Simulation summary

Task: estimate the r2SCAN+rVV10 result for a neutral Se vacancy in Sb2TeSe2 [R3m].
Answer: vacancy-induced Δμ_tot 0.00 Bohr magnetons

Task: estimate the r2SCAN meta-GGA result for a neutral missing Cu atom (v_Cu) in Cu2Al2Te3S [C2] (Cu-rich).
Answer: formation enthalpy 0.2 eV

Task: estimate the r2SCAN+rVV10 result for Ba5Hf4S13 [I4/mmm].
Answer: E_f -2.2 eV atom⁻¹

Q: What does r2SCAN+rVV10 give for Sc3Bi2Te [C2/m] (remark: 100% if the elements aren't told apart)?
A: The Wulff area fraction of the main facet family is 67 %.

Q: What does r2SCAN meta-GGA give for V12RhGe3 [Pmmm]?
A: The mean atomic volume is 13 Å³/atom.

Task: estimate the r2SCANh result for GaAlAsP [R3m].
Answer: calculated minimum vertical gap between the valence and conduction bands 2.23 eV, calculated band gap in the presence of spin-orbit coupling 2.11 eV, density 3.92 g/cm^3 and E_hull (compound itself excluded from the hull) 33 meV atom⁻¹

Q: What does r2SCAN+rVV10 give for anti-Ruddlesden-Popper Ca4Sb2O [I4/mmm]?
A: The E_f is -1.9 eV atom⁻¹.

Task: estimate the G0W0 from r2SCAN result for Zn4Se3S [P-43m] (gap: G0W0, wavelength: 589, thickness: 500).
Answer: calculated target G0W0 bandgap for the scissors-shifted spectrum 2.89 eV